First-principles data

BaAu5 (P6/mmm), r2SCAN structure; LAK; vF (Fermi-surface average): 8.78 ×10⁵ m/s
Hf₂Si (I4/mcm, #140), structure optimized with r2SCAN; DFT (PBEsol); vF (Fermi-surface average): 4.95 ×10⁵ m/s
AlAu₂Zr₃ (Fd3̄m, #227), structure optimized with r2SCAN; LAK; vF (Fermi-surface average): 2.10 ×10⁵ m/s
BaRu₃Sn₆ (Cmcm, #63), r2SCAN-relaxed structure, c < a < b; r2SCAN meta-GGA; vF (Fermi-surface average): 4.26 ×10⁵ m/s
B₄Os₅Sc₂ (Pbam, #55), r2SCAN-relaxed structure, c < a < b; LAK; vF (Fermi-surface average): 2.79 ×10⁵ m/s
NiSi2 (Fm-3m), r2SCAN structure; r2SCAN meta-GGA; vF (Fermi-surface average): 8.10 ×10⁵ m/s
LaPdCd (P-62m), r2SCAN structure; DFT (PBEsol); vF (Fermi-surface average): 3.91 ×10⁵ m/s
Al₃Os₂ (I4/mmm, #139), structure optimized with r2SCAN; LAK; vF (Fermi-surface average): 6.16 ×10⁵ m/s
ψ-Au₃In₂, structure optimized with r2SCAN; r2SCAN + spin-orbit coupling (remark: the lattice has imaginary phonons at 295 K in one or more functionals); vF (Fermi-surface average): 11.8 ×10⁵ m/s
PtSnSr (Pnma, #62), r²SCAN meta-GGA geometry, axes labelled c, a, b from longest to shortest; r2SCAN + spin-orbit coupling; vF (Fermi-surface average): 5.18 ×10⁵ m/s
PtSc₂ (Pnma, #62), r²SCAN meta-GGA geometry, axes labelled c, a, b from longest to shortest; HSE06 hybrid DFT; vF (Fermi-surface average): 2.38 ×10⁵ m/s
MgZr2 (R-3m), r2SCAN structure; DFT (PBEsol); vF (Fermi-surface average): 4.47 ×10⁵ m/s
AlAuLa (Pnma, #62), crystal structure from r²SCAN, cell edges b, c, a in order of increasing length; HSE06 hybrid DFT; vF (Fermi-surface average): 4.09 ×10⁵ m/s
B₄OsY (Pbam, #55), r2SCAN-relaxed structure, c < a < b; r2SCAN meta-GGA; vF (Fermi-surface average): 5.25 ×10⁵ m/s
CsRh2As2 (I4/mmm), r2SCAN structure; LAK; vF (Fermi-surface average): 6.03 ×10⁵ m/s
rock-salt NbC (Fm-3m), r2SCAN structure; LAK; vF (Fermi-surface average): 8.73 ×10⁵ m/s
CrB-type CaSi, r2SCAN-relaxed structure, c < a < b; HSE06 hybrid DFT; vF (Fermi-surface average): 5.34 ×10⁵ m/s
rock-salt ScP (Fm-3m), r2SCAN structure; LAK; vF (Fermi-surface average): 6.95 ×10⁵ m/s
SeSn₃Zr₅ (P6₃/mcm, #193), structure optimized with r2SCAN; HSE06 hybrid DFT; vF (Fermi-surface average): 4.46 ×10⁵ m/s
GeHfRh (P6̄2m, #189), structure optimized with r2SCAN; r2SCAN + spin-orbit coupling; vF (Fermi-surface average): 3.14 ×10⁵ m/s
Ta2N (P-31m), r2SCAN structure; HSE06 hybrid DFT; vF (Fermi-surface average): 6.42 ×10⁵ m/s
Na3Cu4S4 (Pbam), r2SCAN structure, axes c < a < b; LAK; vF (Fermi-surface average): 3.52 ×10⁵ m/s
CTlZr₂ MAX phase, structure optimized with r2SCAN; r2SCAN + spin-orbit coupling; vF (Fermi-surface average): 6.31 ×10⁵ m/s
Li2Ca2Ta3O10 (I4/mmm), r2SCAN structure; HSE06 hybrid DFT; vF (Fermi-surface average): 7.76 ×10⁵ m/s